Calculated properties

When NbTa2Pt2Al4 in C222 (P = 4 GPa) is calculated with DFT-HSE06, the theoretical band gap is 0.0 eV.

We ran TM on TiZnPb2 in P4/mmm and found that its volume is 21 Å³ per atom.

We ran GW (G0W0 from PBE) on TiS in P-6m2 (at 4 GPa) and found that its theoretical band gap is 0.0 eV.

When TaNb5C3S6 in Cm is calculated with optB86b-vdW (remark: doubtful: it includes the strain energy of another functional's geometry), the formation energy is -1.1 eV per atom.

When SiO2 in P212121 is calculated with GLLB-SC, the hole mass (harmonic mean over directions) is 1.972 m_e.

We ran PBEsol+DMFT on Tl2CuCl2Br2 in I4/mmm (+2% biaxial strain in the (110) plane) and found that its theoretical band gap is 0.0 eV.

We ran SevenNet-l3i5 (machine-learned potential) on Ba2LuO3F in P4/nmm and found that its shear modulus (Hill average) is 37.67 GPa, its Young's modulus (Hill average) is 97.14 GPa, its elastic constant C11 is 137.8 GPa, its elastic constant C12 is 50.19 GPa, its elastic constant C13 is 50.16 GPa and its elastic constant C33 is 117.2 GPa.

We ran DFT-r2SCAN on TaNb11 in Immm (ε_biax = -1% in the (010) plane) and found that its density of states within about 0.4 eV of the Fermi level is 1.361 states/eV per atom, its energy relative to the unstrained cell is 2.322 meV/atom and its mean in-plane stress, positive in tension is -1.947 GPa.

When Sc2FeCo3 in R-3m is calculated with AM05, the net magnetic moment is 0.5 μB per atom.

When YPt2B2C in I4/mmm (+1% uniaxial strain along [001]) is calculated with DFT-HSE06, the volume is 13 Å³ per atom.

When Hf3Co3GeSi2 in P-6 is calculated with LDA (VWN), the density of states within about 0.2 eV of the Fermi level is 0.680 states/eV per atom.

We ran TM on Ga2TeSe in Ima2 (remark: doubtful: it includes the strain energy of another functional's geometry) and found that its formation energy is -0.3 eV per atom.